Computed values

| formula | symmetry | case | theory | remark | result |
|---|---|---|---|---|---|
| Ge3PO4F3 | P1 | neutral O vacancy (site 2 of 4), 33-atom cell, from the pure elements | r2SCAN | - | E_f 4.15 eV |
| ScGaAl2O6 | P-3m1, No. 164 | (10-10)-oriented surface, 10.9 Å film | HSE06 | - | E_vac − E_CBM 3.03 eV |
| Cu4SiGeSe6 | Cm, No. 8 | - | vdW-DF-cx | doubtful: the gap is so narrow that the bands may be inverted | hole eff. mass (directional harmonic avg.) 0.720 m_0 |
| In2Ga2AlN5 | C2 | (100) surface, 3.7 Å film | MS1 | - | calculated lowest direct band-gap energy E_dir 1.544 eV |
| Rh2Pt | I4/mmm, No. 139 | (100)-oriented surface, 8.1 Å film | r2SCAN | - | average DOS within approximately ±0.2 eV of the Fermi level 1.753 states/eV per atom |
| Ir2CoPt | P4mm, No. 99 | (110)-oriented surface, 3.8 Å film | PBEsol | - | magnetization M 0.38 μ_B/atom |
| KAgC2 | P4/mmm, No. 123 | neutral vacancy on the Ag sublattice, 32-atom cell | r2SCAN | - | total magnetic moment per cell 1 Bohr magnetons; largest local spin magnetic moment μ_spin 0.156 Bohr magnetons |
| SbPS4 | C2221, No. 20 | (110)-oriented surface, 5.4 Å film | HISS+SOC | - | E_vac − E_CBM 3.38 eV |
| ScGaAl | Pnma, No. 62 | (001)-oriented surface, 7.9 Å film | BEEF-vdW | - | average DOS within approximately ±0.2 eV of the Fermi level 0.633 states/eV per atom |
| MgYRh | Pnma | Ag substituting for Mg, 1 in 8 | optB88-vdW | doubtful: it includes the strain energy of another functional's geometry | ΔE_sub 0.07 eV |
| Y2ZrPd9 | P4/mmm | - | r2SCAN | - | lattice parameter a 4.061 Å; cell parameter along the c axis 12.19 Å |
| TiCu5Ag3 | Imm2, No. 44 | - | PBEsol | doubtful: the cell and its end members may not have kept one structure | enthalpy of mixing ΔH_mix from the I4/mmm end members TiCu8 and TiAg8 74.98 meV/atom |
| TaPd6Te | P4/mmm | - | HSE06 | - | average DOS within approximately ±0.4 eV of the Fermi level 0.353 states/eV per atom |
| La3RhSe2 | I4/mmm, No. 139 | (110)-oriented surface, 12.1 Å film | r2SCAN+SOC | doubtful: it includes the strain energy of another functional's geometry | surface energy γ 0.59 J/m² |
| LaScP | I4/mmm | Lu substituting for Sc, 1 in 10 | r2SCAN | - | average DOS within approximately ±0.4 eV of the Fermi level 1.103 states/eV per atom |
| CdHgZn2Se4 | P-42m, No. 111 | neutral vacancy on the Hg sublattice, 32-atom cell | r2SCAN | - | calculated widest DOS gap near the Fermi level E_F 1.093 eV; calculated E_gap (HOMO-LUMO) 0.000 eV |
| Ti5Ta | P-62m, No. 189 | Hf-for-Ta substitution, 1 in 6 | PBEsol | - | average DOS within approximately ±0.4 eV of the Fermi level 1.399 states/eV per atom |
| La4GeSb | P21/m, No. 11 | (100)-oriented surface, 12.2 Å film | LDA | - | average DOS within approximately ±0.2 eV of the Fermi level 0.978 states/eV per atom |
| Y2Ni3 | Cmce, No. 64 | - | HSE06 | - | average DOS within approximately ±0.2 eV of the Fermi level 0.482 states/eV per atom |
| BaCu2Al | - | (11-20) film, about 13 Å thick (on the ordered crystal's own axes), with Ca for the outermost Ba | PBEsol | - | mean nearest-neighbor separation 2.614 Å; thickness t measured between outermost atomic centres 10.57 Å; substituent–host NN distance in the slab 2.975 Å |
| KV2Br2Cl4 | C2, No. 5 | - | SevenNet-0 (machine-learned potential) | - | incompressibility 15 GPa |
| CrRu3 | Imm2, No. 44 | neutral vacancy on the Cr sublattice, 36-atom cell, Cr-rich | HSE06 | doubtful: it includes the strain energy of another functional's geometry | E_f 1.22 eV |
| Ni5Si | C2/m, No. 12 | - | PBEsol | - | average volume per atom 10.4 A^3/atom |
| CoPd3 | P4/mmm, No. 123 | (110)-oriented surface, 5.7 Å film | r2SCAN | - | mean nearest-neighbor separation 2.596 Å; film thickness measured between the outermost atomic centers 3.884 Å; smallest interatomic separation 2.525 Å |